Simulation summary

Al$_2$SeS (R3m, no. 160) by r²SCAN+rVV10 -> average electron effective mass 0.49 m0
PtSnHfSe$_6$ (R3, no. 146), external pressure of 1 GPa by rev-vdW-DF2 (remark: doubtful: the gap is so narrow that the bands may be inverted) -> average electron effective mass 0.95 m0
C$_6$H$_8$As$_2$ (P2$_1$/c, no. 14), external pressure of 2 GPa by HSE06+D3(BJ) -> average electron effective mass 0.43 m0
MgInGaTe4 (I-4) by r²SCAN -> average electron effective mass 0.44 m0
C$_2$H$_6$Hg (P2$_1$/c, no. 14) by LDA -> average electron effective mass 0.86 m0
ZnMg$_4$SSe$_4$ (P1, no. 1), under uniaxial strain of -2% in the [001] direction by GGA-PBEsol -> average electron effective mass 0.18 m0
51R-SiC (R3m), +3.6% uniaxial strain along [0001], other dimensions held by r²SCAN (remark: doubtful: the result may have an error that comes from the set-up or the analysis) -> average electron effective mass 0.60 m0 [expt.: unstrained SiC (α, wurtzite, P63mc): electron mass = 0.6 m_e]
YbI$_2$ (ytterbium diiodide) (Pnma, no. 62) by GGA-PBEsol -> average electron effective mass 0.48 m0
Al$_2$Se$_5$ (C2/m, no. 12) by rVV10 -> average electron effective mass 0.23 m0
CdSrBaP$_2$ (Cmc2$_1$, no. 36) by LDA -> average electron effective mass 0.32 m0
C12H16NiO2S8 (P-1), at 4 GPa by vdW-DF3-opt2 -> average electron effective mass 1.63 m0
CdGa$_2$O$_4$ (cadmium gallium oxide) (P$\bar{4}$2m, no. 111) by TM -> average electron effective mass 0.23 m0